DFT results

PBE+D3(BJ) gives a neutral vacant selenium site (site 2 of 2) in In4SSe2Te (space group P3m1) (periodic cell with 32 atoms) an average outward breathing displacement of the defect's nearest neighbours of -0.259 Å and a largest atomic shift in the host crystal of 0.262 Å. PET-OMat-S (machine-learned potential) predicts that a (110)-oriented surface of Ge-IV (7.4-Å-thick slab passivated with hydrogen) has a γ (relative to bulk and molecular H2) of 0.325 J/m^2. PBEsol gives Cd2SSe (space group R-3m) a mean density of states in a window of roughly ±0.2 eV centred on E_F of 0.231 states/eV per atom and a Fermi-surface average of v_F of 3.189 10⁵ m/s. SevenNet-l3i5 (machine-learned potential) predicts that Ca2MgPdPt (space group Imm2) has a heat of formation of -0.78 eV per atom. RPBE gives a (110)-oriented surface of Ni2RuSi6 (space group Immm) (slab thickness = 6.3 Å) a vacuum work function of 4.84 eV. r2SCAN+rVV10 gives a neutral Se-on-S antisite in NbWSSe3 (space group P3m1) (24-atom cell, from the pure elements) (remark: doubtful: it includes the strain energy of another functional's geometry) a formation energy of 0.48 eV. r2SCAN+rVV10 gives a sheet of SnSiS2Te2 (space group Pm) (3 layers) a mean density of states in a window of roughly ±0.2 eV centred on E_F of 0.334 states/eV per atom. RPBE predicts that NiSi2Ti (space group Pmmn) has a heat of formation of -0.46 eV per atom.